{"compound": "rhombohedral Ca6Zr7TcB14O42", "space_group": "No. 148", "method": "r2SCAN meta-GGA", "bulk modulus [GPa]": 131}